DFT results

## WPd7 [I4/mmm]
PET-OMat-S (machine-learned potential) results
bulk elastic modulus: 178 GPa

## cubic quadruple perovskite Mn7CdO12, neutral cadmium-on-manganese antisite (CdMn) (6-fold site), 40-atom cell
r²SCAN results
density of states N(E) averaged over approximately EF ± 0.4 eV: 0.115 states/eV per atom
spin polarisation in the vicinity of the Fermi level: 99.97 %
M_tot per cell: 49 μB
maximum site-projected spin moment: 3.478 μB